DFT results

[r2SCAN] ordered IrPtGe₀.₅Si₁.₅ (Pm, no. 6), As_Si center (site 2 of 3), x_As = 8.33%: density of states within about 0.4 eV of the Fermi level = 0.160 states/eV per atom
[PBEsol] CuBi (P6₃/mmc, no. 194), V_Bi⁰ center, 32 atoms per supercell (remark: doubtful): density of states within about 0.4 eV of the Fermi level = 0.397 states/eV per atom
[PBEsol] Al₂Ga₂N₃As (Pm, no. 6): density of states within about 0.4 eV of the Fermi level = 0.029 states/eV per atom
[LDA] ordered Hf₀.₅Zr₀.₅N (P-3m1, no. 164): density of states within about 0.4 eV of the Fermi level = 0.252 states/eV per atom